DFT results

Task: estimate the PBEsol with ACBN0's U's result for Cu3VO4 in I-42m.
Answer: mean U of the most electronegative anion's p shell by ACBN0 5.3 eV

Task: estimate the PBEsol with ACBN0's U's result for delafossite cuprous aluminate in R-3m, rhombohedral.
Answer: mean U of the most electronegative anion's p shell by ACBN0 6.7 eV

Q: What does PBEsol with ACBN0's U's give for sulvanite Cu3VS4 in P-43m, cubic?
A: The mean U of the most electronegative anion's p shell by ACBN0 is 1.5 eV.

Task: estimate the PBEsol with ACBN0's U's result for monoclinic Cs4FeRuO6 in C2, monoclinic.
Answer: mean U of the most electronegative anion's p shell by ACBN0 4.7 eV